The reaction O-H* + Hf(NMe2)4 → O-Hf(NMe2)3* + HNMe2 (Hf(NMe2)4 = tetrakis(dimethylamido)hafnium) on a-MoO₃ surface (4.1 OH nm⁻²) representing the native oxide of molybdenum (in-plane cell area 1.46 nm²) was studied in rev-vdW-DF2//r2SCAN+rVV10 (remark: not checked against measurements; one patch of a glass that a learned potential made), where its overall energy change from isolated reactants to isolated products (with annealing of the surface) equals -1.80 eV. Within TASK on r2SCAN geometries, bulk GaAs (F-43m) in which 3.7% of the gallium sites are occupied by cadmium (impurity density 8.1×10²⁰ cm⁻³) (periodic neutral impurities, r2SCAN lattice of the undoped host, spin-orbit coupling neglected) (remark: the same calculation in HSE06 missed its lab check) is found to have a Moss–Burstein shift from rigid-band doping of the pure host to the same hole concentration of 0.465 eV, an optical effective mass of the undoped host at the same hole concentration in the rigid-band approximation of 0.404 mₑ and an unscreened plasma frequency ħω_p (rigid-band model of the undoped host, same hole density) of 1.67 eV. Within rev-vdW-DF2, CH₃OH(a) → CH₃(a) + OH(a) at the Si-terminated NiSi₂(111) surface (remark: not checked against measurements) is found to have an energy change of the surface reaction, each species adsorbed on its own of -2.08 eV. An O atom (bonded to 2 In and 2 Zn; to 3 In and 2 Zn without the defect; 3.36 Å from the defect) at an O vacancy (charge +2; the missing O was bonded to 3 In; nearest metals In at 2.1 Å, In at 2.6 Å, In at 3.4 Å, In at 3.5 Å and In at 3.5 Å) in amorphous InZnO_x (In/Zn = 2/1) was studied in r2SCAN meta-GGA (remark: not checked against measurements; a learned potential made the glass; without the cell's charged background, about 0.2 eV higher per unit of positive charge; with the core hole its sign may differ), where its initial-state chemical shift of the O 1s binding energy from its mean in the defect-free film equals -0.03 eV and its O 1s binding energy shift in the initial-state approximation, relative to the same atom without the defect equals 0.22 eV. CCCO* → C2* + CO* on Rh(211) was studied in harmonic transition-state theory on rev-vdW-DF2 (remark: this method missed its lab check on barriers), where its log10(kf/s⁻¹) at 200 °C equals 8.3, its log10(kf/s⁻¹) at 300 °C equals 9.2, its log10(kf/s⁻¹) at 400 °C equals 9.8 and its log10 of the backward rate constant in site⁻¹ s⁻¹ at 300 °C and unit coverages equals 1.6. Within ωB97M-V//r2SCAN+rVV10, H₂O on hydroxylated hexagonal La₂O₃(0001) at 10.0 OH nm⁻² (adsorbed as the whole molecule, 0.83 per square nanometre) (remark: not checked against measurements; one of several forms of this termination; the surface is metastable, as it has a lower form) is found to have an adsorption energy E_ads (negative = exothermic) of -0.85 eV. Within HSE06 (relaxed in HSE06), O₂ as a molecular interstitial in an amorphous oxide with cation composition In:Ga = 1:2 (cavity-adjacent position occupied in the 0 charge state by spin-triplet O₂, both O atoms uncoordinated by metal) (remark: a learned potential made the glass; not checked against measurements, and a related check on crystals missed; one site in one model; includes a lasting rearrangement of the glass) is found to have a U_eff of -0.01 eV. Within PBE0-D3(BJ)//ωB97X-D3(BJ), the gas-phase dissociative electron attachment e⁻ + TaCl2(OEt) → TaCl(OEt) + Cl⁻ (remark: not checked against measurements; a ground state's spin is unsure) is found to have a thermochemical reaction threshold ΔE(0 K) of 1.24 eV.